Computed values

Calculations on the neutral V_S defect in chalcopyrite InAgS2 (μ_S at the S-rich limit) with r2SCAN meta-GGA yield an E_form of 2.14 eV.